First-principles data

PET-OMat-S (machine-learned potential) predicts that NbCo3NiAg (R3m) (at 2 GPa) has a V/N of 12.7 Å3/atom.
r2SCANh gives LiNbOsSn (F-43m, No. 216) a V/N of 15.7 Å3/atom.
PBEsol gives TiNi4Al3 (I4/mmm, No. 139) a V/N of 12.1 Å3/atom.
r2SCAN+D3(BJ) predicts that Kr (Im-3m, No. 229) has a V/N of 47.5 Å3/atom.